Q: What does rev-vdW-DF2 give for Al 5-mer on monolayer hexagonal BN (not reacted with the substrate) (remark: the same calculation in r2SCAN+rVV10 missed its lab check)?
A: The energy of the heaped or upright form less the flat-lying form is 0.02 eV.